DFT (PBE) predicts that SrN2 (I4/mmm) has a density ρ of 4.13 g cm⁻³, a formation energy ΔE_cp relative to the most competing phases of 10 meV atom⁻¹, an E_coh of 4.53 eV atom⁻¹ and an electronic density of states at the Fermi level N(E_F) of 0.51 per eV per atom.